Simulation summary

At the LDA level, the (001) facet of PtHfGe (Pnma) (19.1 Å film) shows a calculated E_gap of 0.00 eV.

According to optB88-vdW, Ni substituting for Fe in FeB4 (Pnnm) (1 in 8) (remark: doubtful: it includes the strain energy of another functional's geometry) has a ΔE_sub of 1.45 eV.

At the r2SCAN level, the (010) surface of SrLaGa2 (P21/m) (10.8 Å film) shows a surface energy γ of 0.89 J/m².

At the HSE12 level, the (100) surface of Zr4RhGa (I422) (16.6 Å film) shows a calculated E_gap of 0.00 eV.